Calculations on Li2TlAsBr6 (space group R-3) with r2SCAN meta-GGA yield an electron effective mass m* of 0.66 m_e.